Simulation summary

compound & system & functional & remark & result \\
\hline
AbA AbA-stacked MoS$_2$ bilayer at 0° twist & under a vertical pressure of 4 GPa, sites lettered from the bottom, anions in capitals & rev-vdW-DF2 & not checked against measurements; sensitive to the choice of valence shells & energy (enthalpy) relative to AbA BcB stacking 198.95 meV per unit cell; interlayer spacing between the facing atomic planes 3.281 Å \\
a parallel bilayer of MoSe2 midway between AbA BcB and AbA CaC stacking & under a vertical pressure of 0.5 GPa, sites lettered from the bottom, anions in capitals & rev-vdW-DF2 & not checked against measurements; sensitive to the choice of valence shells & energy (enthalpy) relative to AbA BcB stacking 20.86 meV per unit cell; interlayer spacing between the facing atomic planes 3.207 Å \\
AbA AbA-stacked WSe$_2$ bilayer at 0° twist & under a vertical pressure of 2 GPa, sites lettered from the bottom, anions in capitals & DFT-LDA & not checked against measurements & energy (enthalpy) relative to AbA BcB stacking 146.24 meV per unit cell; interlayer spacing between the facing atomic planes 3.528 Å \\
parallel bilayer of WS2 with its upper layer shifted 5/12 of the cell's long diagonal from AbA AbA stacking & under a vertical pressure of 8 GPa, sites lettered from the bottom, anions in capitals, AbA BcB is at 1/3 & r2SCAN+rVV10 & not checked against measurements & energy (enthalpy) relative to AbA BcB stacking 30.24 meV per unit cell; interlayer spacing between the facing atomic planes 2.673 Å; electrostatic potential step (vacuum above minus below) -95.1 mV \\